Simulation summary

Formula  Symmetry  Case  Theory  Remark  Effective mass of electrons [m_0]
Bi2 Sb4 Se1 Te8  Cm  two-dimensional (2D) nanosheet, 2-layer slab  r2SCAN+D3(BJ)  -  0.11
Cd4 S4 Te1 Zn1  I-4m2  -  r2SCAN+SOC  -  0.13
Ag2 Ga2 O1 S3  C2  -  optPBE-vdW  -  0.15
Cs1 Hg1 Na1 Te2  I-4m2  -  HSE06  -  0.15
Al2 Au1 Cu1 Te4  C2  -  PBEsol  -  0.08
Hg2 S4 Si1  I-42m  -  PBEsol  -  0.19
ordered In0.5Al0.5S  C2  -  HSE06  doubtful  0.39
NiS2  P21/c  sheet, 2 layers  rVV10  -  0.83
Bi2 Ra2 Zn1  Ibam  -  r²SCAN  -  0.55
Cd1 Se6 Sn5  C2/m  -  r²SCAN  doubtful: the gap is so narrow that the bands may be inverted  0.21
S6 Sn2 Zr1  P-31m  -  rVV10  doubtful: the gap is so narrow that the bands may be inverted  0.46
Cd1 Mg2 S5 Zn2  I-4m2  -  HSEsol  -  0.22
Mg6 S1 Te5  C2/m  -  GLLB-SC  doubtful  0.28
MgHgZn2Se2S2  Cm  -  PBEsol  -  0.11
half-Heusler ZrNiGe  F-43m  -  PBEsol  -  0.66
Sn2ZrF8  C2/m  sheet, 2 layers  LDA  doubtful  1.82
As1 Cl1 Se1  C2/m  two-dimensional (2D) nanosheet, 3-layer slab  r2SCAN+D3(BJ)  -  0.70
Cd5OS4  I-4m2  -  PBEsol  -  0.09
Hg3Zn2Te5  R3m  -  HISS  -  0.06
hexagonal lanthanum oxide  -  -  PBEsol  doubtful  1.35
Hf1 Se4 Te1  C2/m  two-dimensional (2D) nanosheet, 1-layer slab  optB88-vdW  doubtful  0.16
Ge1 Se1 Sn1 Te1  R3m  -  AM05  doubtful: the gap is so narrow that the bands may be inverted  0.15
MgGa2GeN4  I-42m  -  vdW-DF-cx  -  0.20
Ga1 In1 N5 Sc3  Imm2  -  r²SCAN  -  0.36
Na2NiSe2  Cmc21  -  TASK  -  0.84
Br2 Cl4 Ti3  P1  -  rev-vdW-DF2  doubtful: it relaxed to a cell whose proportions differ from the given one's by over 8%  1.12
AlGa3O4  C2  -  r²SCAN  -  0.34
H4NI phase III  -  two-dimensional (2D) nanosheet, 1-layer slab  r2SCAN+D3(BJ)  -  0.52
silicon monoselenide  Cmc21  two-dimensional (2D) nanosheet, 3-layer slab  HSE06+D3  doubtful  0.21
Cs2SnPbSe6  P1  -  HSEsol  doubtful  0.59
Cd1 Cs1 Li1 O2  C2/m  -  PBEsol  -  0.33
At1 Ca1 F1  P4/nmm  -  r2SCAN+D3(BJ)  -  0.26